Crystal  Symmetry  Case  Functional  Remark  Result  experiment
Ir7Ge  Fm-3m, cubic  -  SCAN+rVV10  -  D(E) averaged from about 0.2 eV below to about 0.2 eV above EF 0.686 states/eV per atom  -
Ta3Ba4NaO12  Im-3m, cubic  -  HSEsol+SOC  -  CBM effective mass 0.74 m0  -
NaSmSe2  R-3m  -  DFT (r2SCAN)  -  D(E) averaged from about 0.2 eV below to about 0.2 eV above EF 0.618 states/eV per atom; average vF 1.071 10⁵ m/s; spin polarization around the Fermi energy 99.74 %; largest on-site spin moment 5.034 μB  -
HgCdCu4Cl8  Amm2, orthorhombic  -  SCAN+rVV10  -  CBM effective mass 0.32 m0  -
AgCuSiSSe2  P2_1, monoclinic  -  DFT (PBEsol)  -  formation enthalpy -0.30 eV/atom  -
B4BiAsSb2  Amm2, orthorhombic  -1.6% (001) biaxial strain  DFT-LDA  -  optical absorption threshold at 10 per micron 2.610 eV; power reflection coefficient at 589 nm 36.21 %; n(589 nm) 4.020; imaginary refractive index (589 nm) 0.085; n(193 nm) 1.554; imaginary refractive index (193 nm) 3.264  -
Ag2Te2Se  C2/m, monoclinic  -3% (001) biaxial strain  DFT (r2SCAN)  -  cell volume per atom 25.6 A^3/atom  -
C17H22B10  P-1, triclinic  external pressure of 4 GPa  HSE06+D3(BJ)  -  calculated band gap Eg 2.34 eV  -
Al6Te2Se3S  P3m1, trigonal  +2% (0001) biaxial strain, out-of-plane dimension fixed  HSE06+D3  -  mean nearest-neighbour distance 2.511 Å; shortest bond length from Te to its first coordination sphere 2.620 Å; maximum first-shell Te–neighbour separation r_max 2.620 Å  -
Pd6MnV  P4/mmm, tetragonal  external pressure of 10 GPa  OFR2  -  D(E) averaged from about 0.2 eV below to about 0.2 eV above EF 0.551 states/eV per atom; spin polarization around the Fermi energy 8.87 %; largest on-site spin moment 3.967 μB  -
BaPdO3  P63/mmc  -  hybrid DFT (HSE06)  -  calculated band gap Eg 3.27 eV  -
Sr2TeCl2  P-3m1, trigonal  -  DD-r2SCANH  -  calculated minimum vertical band gap 5.034 eV  -
Ta6ZrC7  C2/m, monoclinic  +3% (001) biaxial strain, out-of-plane dimension fixed  WC  -  calculated band gap Eg 0.00 eV  -
SnMg2SiAs4  I-4, tetragonal  -  hybrid DFT (HSE06)  -  calculated band gap Eg 1.91 eV  -
Rh2YB2C  I4/mmm, tetragonal  external pressure of 10 GPa  DFT (PBEsol)  without LO-TO splitting  top zone-centre optical mode 1357 cm-1  -
delafossite CuYO2  R-3m, rhombohedral  -1.2% (10-10) biaxial strain  hybrid DFT (HSE06)  -  out-of-plane strain normal to (10-10) 0.959 %  -
Sr2CrNbO6  Fm-3m  spins ferromagnetic  hybrid DFT (HSE06)  -  largest on-site spin moment 2.796 μB  -
Pt3Nb  Pm-3m, cubic  [001] axis strained uniaxially by +1.5%  hybrid DFT (HSE06)  -  calculated band gap Eg 0.00 eV  -
Sr5Ag  P4/mmm  +2% biaxial strain in the (100) plane  DFT (r2SCAN)  -  cell volume per atom 48.1 A^3/atom  -
VZr8  I4/mmm, tetragonal  +1.5% (001) biaxial strain  DFT (r2SCAN)  -  out-of-plane strain normal to (001) -1.271 %  -
Ni3Pt2Co3  R-3m, rhombohedral  -  r2SCAN+rVV10  doubtful: it includes the strain energy of another functional's geometry  formation enthalpy 0.00 eV/atom  -
wurtzite MgSe  -  [1-100] axis strained by -2.25%, remaining dimensions unchanged  HSE06@PBE  -  calculated band gap Eg 3.70 eV  unstrained MgSe (zinc blende, F-43m): band gap = 4.05 eV (300 K)
PSeF3  Pmn2_1, orthorhombic  external pressure of 8 GPa  HSE06+D3  -  CBM effective mass 0.60 m0  -
Nb3TaC2N2  P3m1, trigonal  -  r2SCAN+rVV10  -  cell volume per atom 11.1 A^3/atom  -